DFT results

* RuAl(110) with 4.0 fluorine atoms per square nanometre on the terrace, etch step *RuF4 + *F → RuF5(g) (the Ru is an adatom, and takes F from the terrace), in-plane supercell area: 1.00 nm2: r2SCAN+rVV10 (remark: not checked against measurements; r2SCAN+rVV10's magnetism here may be an artefact) ΔE_rxn with the product adsorbed in its lowest-energy form found 1.64 eV
* SiBrCl* → SiBr* + Cl* on the Sc/Si-terminated ScSi(010) surface (lattice constants c < a < b): optB88-vdW//rev-vdW-DF2 (remark: not checked against measurements; an adsorbate has partly split) energy of reaction with all species adsorbed separately -1.31 eV